LAK on r2SCAN geometries gives a Zn atom (neighbours O at 1.96, 2.02, 2.02 and 2.07 Å; nearest metal Zn at 3.17 Å; 2.24 Å from the defect) at interstitial H (charge +1; as a hydroxyl; nearest metals Zn at 2.2 Å, Zn at 2.5 Å, In at 2.6 Å, In at 2.6 Å and In at 2.8 Å) in amorphous In-Zn oxide (In:Zn = 1:2) (remark: such values missed their lab check; a learned potential made the glass) a ⁶⁷Zn NQCC (C_Q) of -14.1 MHz and a η (EFG) of 0.88.